Crystal	Space group	System	Method	Specific surface energy [J/m²]
IrNb3Pt2	P4/mmm, no. 123	(110) face, d_slab = 6.0 Å	PET-OMAD-S (machine-learned potential)	2.57
monoclinic NaS2Sb	C2/c, no. 15	(001) face, d_slab = 14.2 Å	DFT (r2SCAN)	0.23